Computed values

With r2SCAN, we obtain for Co₂C (Pnnm) a first-step mass gain due to S uptake of 49.4 %.

With r2SCAN, we obtain for Co2N (Pnnm) a first-step mass gain due to S uptake of 48.6 %.